Calculated properties

When orthorhombic Ge$_3$Hf$_2$SiTa$_4$ (Amm2, orthorhombic) is calculated with MS2 (remark: doubtful: it includes the strain energy of another functional's geometry), the energy of mixing from HfTa2Si2 and HfTa2Ge2 in the P4/mbm structure is -0.171 meV/atom.